First-principles data

orthorhombic Mg-Ni-In compound MgNiIn(001) surface [No. 70], without spin polarization | r²SCAN | surface energy 1.0 J/m²
orthorhombic magnesium zinc tin nitride (Mg$_{40}$Zn$_7$SnN$_{32}$) [No. 44], (011) surface | r²SCAN (remark: may be polar) | surface energy 1.3 J/m²
orthorhombic PbGeSe$_2$(112) surface [No. 26] | r2SCAN+rVV10 | surface energy 0.4 J/m²
β-YF$_3$(101) surface | r²SCAN | surface energy 0.7 J/m²